Calculated properties

At the DFT-r2SCAN level, self-trapped holes (a peroxide at charge +2) in amorphous In-Ga oxide (In:Ga = 1:5) (n-type limit (EF at the CBM), versus the ideal film) (remark: a learned potential made the glass; not checked against measurements, and a related check on crystals missed) shows a standard deviation over sites at the top of the valence band of the formation energy (charge +2) of 0.32 eV.